DFT results

r2SCAN+rVV10 gives the (11-20) surface of InCu2Sb [P-6m2] (6.3 Å film) a surface energy of 1.08 J/m².